Computed values

According to DFT-r2SCAN, a neutral Al vacancy (site 3 of 3) in Ga3Al4BN8 in Cm (32-atom cell) (remark: doubtful: the cell, or its vacuum, may be too small for this result) has a M_tot per cell of 1 μB and a maximum spin magnetic moment on a single atom of 0.406 μB.

According to DFT-PBEsol, a (010)-oriented orthorhombic AgHgSI surface in P2_12_12_1 (11.3 Å film) has an E_vac − E_CBM of 4.20 eV.

According to DFT-HSE06, a Ga dopant on an In site (Ga_In) (next to 4 In and 8 Ti) in orthorhombic Ti5In3 in Cmmm (1 in 12) has a substitution energy of -0.32 eV.

According to r²SCAN+D3(BJ), a (110)-oriented monoclinic Pd5Zn6 surface in C2/m (10.5 Å film) has a work function Φ of 4.19 eV.